Simulation summary

the study of adsorption in HSE06 (starting from r²SCAN's structures) predicts that a (101)-oriented orthorhombic Ca-Ag-Al compound CaAg5Al7 surface (No. 44) (remark: on one of two sides that nearly tie) has a HSE06 adsorption energy difference (COOH minus HCOO) of 1.293 eV and a HSE06 adsorption energy of HCOO of -2.59 eV.